{"compound": "zinc-blende Si₀.₅Ge₀.₅", "space_group": "No. 216", "method": "DFT-r2SCAN", "energy relative to the Pmna structure [meV/atom]": 8.280}
{"compound": "Sr₂HfZrO₆", "space_group": "No. 12", "method": "DFT-PBEsol", "energy relative to the Pmna structure [meV/atom]": -0.210}